Calculated properties

With optB88-vdW//r²SCAN+rVV10, we obtain for the reaction Ru(tmm)(CO)3 → C7H5O3Ru* + H* (by C-H scission; Ru(tmm)(CO)3 = tricarbonyl(trimethylenemethane)ruthenium) at a full inhibitor layer of HCOOH (bound by HCOOH → CHO2* + ½ H2; 7.6 per nm²) on bare Ru(0001) surface (1.57 nm² surface unit cell) (remark: not checked against measurements; the inhibitors move aside, over an unknown barrier) a reaction energy before product desorption, relative to the separated reactants of 2.30 eV.
Calculations on CO2* dissociation to CO* + O* over ε-TaN(10-11) with N termination with optB88-vdW//rev-vdW-DF2 (remark: not checked against measurements) yield a Δ_rE for separately adsorbed species of -0.98 eV.
With rev-vdW-DF2, we obtain for CH3CH(CH2)NC(CH3)NCH(CH3)CH3(a) → CH3CH(CH)NC(CH3)NCH(CH3)CH3(a) + H(a) on the Co(0001) facet (remark: not checked against measurements) a Δ_rE for separately adsorbed species of -0.08 eV.
Calculations on the reaction Al(CH3)I2* → Al(CH3)I* + I* on Al-terminated γ-TiAl(110) with r²SCAN+rVV10//rev-vdW-DF2 (remark: this method puts whole depositions too far uphill; the slab's lower magnetic state isn't used) yield a Δ_rE for separately adsorbed species of 0.01 eV.
Calculations on the dissociation step Al(CH3CH(CH2)CH3)Br_ads → Al(CH3CH(CH2)CH3)_ads + Br_ads at the Al/Sc-terminated (111) face of Al3Sc with r²SCAN+rVV10//rev-vdW-DF2 (remark: this method puts whole depositions too far uphill) yield a Δ_rE for separately adsorbed species of -0.06 eV.
With optB88-vdW//rev-vdW-DF2, we obtain for the reaction SiH2OCH(CH2N(CH3)2)(CH3)* → SiHOCH(CH2N(CH3)2)(CH3)* + H* on Ni/Si-terminated NiSi(010) (axes b < a < c) (remark: not checked against measurements) a Δ_rE for separately adsorbed species of -0.49 eV.
With rev-vdW-DF2, we obtain for C6H6* → cyclo[CCHCHCHCHCH]* + H* on the Rh(111) surface (remark: not checked against measurements) a Δ_rE for separately adsorbed species of 0.63 eV.
With RPBE//rev-vdW-DF2, we obtain for CH3I(a) → CH3(a) + I(a) on the Cu(111) facet (remark: not checked against measurements) a Δ_rE for separately adsorbed species of -0.73 eV.
With rev-vdW-DF2//r²SCAN+rVV10, we obtain for the reaction H* + H* → H2(g) (recombinative desorption) at two neighbouring rebonded atoms at a step's foot (Si-H and Si-H) on H-passivated Si(001)-(2×1) with rebonded SB step edges (surface cell area 4.73 nm²) (remark: not checked against measurements) a reaction energy to the separated products of 2.26 eV, a reaction energy ΔE before by-product desorption, products adsorbed of 2.20 eV and an energy required to desorb the gaseous product of 0.06 eV.
Calculations on the reaction Hf(OiPr)4 → Hf(OiPr)3* + OiPr* (Hf(OiPr)4 = tetraisopropoxohafnium) at a full inhibitor layer of bis(dimethylamino)dimethylsilane (bound by SiMe2(NMe2)2 → SiC4H12N* + C2H6N*; 1.3 per nm²) on bare W(110) surface (1.48 nm² surface unit cell) with r²SCAN+rVV10 (remark: not checked against measurements; the inhibitors move aside, over an unknown barrier) yield a reaction energy before product desorption, relative to the separated reactants of 0.05 eV.
With r²SCAN+rVV10//rev-vdW-DF2, we obtain for the reaction Ti(CH3)2Cp2* → Ti(CH3)2(Cp)* + (Cp)* on Si-terminated C54-TiSi2(111) (remark: this method puts whole depositions too far uphill; the surface itself rearranges) a Δ_rE for separately adsorbed species of 0.04 eV.
Calculations on decomposition of adsorbed CHCO to adsorbed CH and adsorbed CO on the Ni(111) surface with r²SCAN+rVV10//rev-vdW-DF2 (remark: not checked against measurements) yield a Δ_rE for separately adsorbed species of -0.58 eV.